Computed values

- V2ZnO6 [Amm2]: r2SCAN meta-GGA heat of formation -2.25 eV/atom